* the aqueous cleavage of the Si-O bond of Si(OH)3-OAl(OH)2(H2O) (a cluster model of a silicate of Al) by H3PO4, 3 further explicit waters, etchant at 1 mol/L, associative path: r²SCAN-D4/SMD//B3LYP-D4 (remark: this method missed its lab check; the metal has fewer neighbors than in many solids, so may react far more easily than its film; the metal may hold too few waters; forms with a further bridge, which can be much lower, were left out) effective activation Gibbs energy at 25 °C (maximum rise above the lowest preceding minimum, reactants included) 66.2 kJ mol⁻¹, log10(k_Eyring/s⁻¹) per bond at 25 °C with 1 mol/L etchant 1.2
* oxidation of the Si-H bond of SiH2(GeH3)-H (SiGe cluster model) by H2O2(aq) with F⁻(aq), stepwise oxidation mechanism, with 3 additional explicit waters, etchant as a preformed complex at 1 M: PBE0-D3(BJ)/SMD//B3LYP-D4 (remark: this method missed its lab check) effective activation Gibbs energy at 25 °C (maximum rise above the lowest preceding minimum, reactants included) 110.5 kJ mol⁻¹, log10 of the Eyring rate constant per bond (s⁻¹) at 25 °C and 1 M preassociated etchant -6.6
* wet-etch step in which aqueous F⁻ with NH4⁺ cleaves the Si-Si bond of SiHF2-SiH3 (cluster model of Si), 3 additional explicit water molecules, 1 M preassociated etchant, associative pathway: DLPNO-CCSD(T)/CBS//B3LYP-D4 plus ωB97M-V/SMD solvation (remark: this method missed its lab check) overall free-energy barrier ΔG‡ (25 °C, largest climb from the reactants or any earlier minimum, even an off-pathway one) 76.9 kJ mol⁻¹, log10 of the Eyring rate constant per bond (s⁻¹) at 25 °C and 1 M preassociated etchant -0.7
* breaking of the Ge-O bond in a cluster model of GeO2, Ge(OGeH3)2(OH)-OGeH3, on reaction with F⁻ in the aqueous phase, associative pathway, 3 additional explicit waters, etchant concentration 1 mol/L: LC-ωPBE-D3(BJ)/SMD//B3LYP-D4 (remark: this method missed its lab check) effective activation Gibbs energy at 25 °C (maximum rise above the lowest preceding minimum, reactants included) 83.0 kJ mol⁻¹, log10(k_Eyring/s⁻¹) per bond at 25 °C with 1 mol/L etchant -1.7
* the aqueous cleavage of the Si-C bond of Si(OH)3-CH3 (a cluster model of a low-k organosilicate) by HF, 6 further explicit waters, etchant at 1 mol/L, an alternative to the lowest path found, associative path: ωB97M-V/SMD//B3LYP-D4 (remark: this method missed its lab check) effective activation Gibbs energy at 25 °C (maximum rise above the lowest preceding minimum, reactants included) 167.2 kJ mol⁻¹
* Si–Cl bond scission via acid hydrolysis with H3O⁺(aq) in the post-halogen-etch silicon model cluster Si(SiH3)3–Cl, no extra explicit H2O, [etchant] = 1 M, direct route, no adduct: LC-ωPBE-D3(BJ)/SMD//B3LYP-D4 (remark: this method missed its lab check; with so few waters the barrier may be far off) effective activation Gibbs energy at 25 °C (maximum rise above the lowest preceding minimum, reactants included) 196.4 kJ mol⁻¹, log10(k_Eyring/s⁻¹) per bond at 25 °C with 1 mol/L etchant -21.6
* neutral aqueous hydrolysis of Ge(SiH3)(OH)2–SiH3 (a cluster mimicking SiGe) at the Ge–Si bond, neat H₂O, 4 added explicit H₂O, direct route other than the lowest-lying one located, no intermediate adduct: r²SCAN-D4/SMD//B3LYP-D4 (remark: this method missed its lab check; ωB97M-V's barriers for Ge and SiGe are far above those from measured etch rates) effective activation Gibbs energy at 25 °C (maximum rise above the lowest preceding minimum, reactants included) 140.1 kJ mol⁻¹
* aqueous Si(OH)3-OSiH3 + H3PO4 reaction (Si–O cleavage, SiO2 cluster model), associative pathway, 4 additional explicit waters, etchant concentration 1 mol/L: ωB97M-V/C-PCM//B3LYP-D4 (remark: this method missed its lab check) effective activation Gibbs energy at 25 °C (maximum rise above the lowest preceding minimum, reactants included) 75.9 kJ mol⁻¹, log10(k_Eyring/s⁻¹) per bond at 25 °C with 1 mol/L etchant -0.5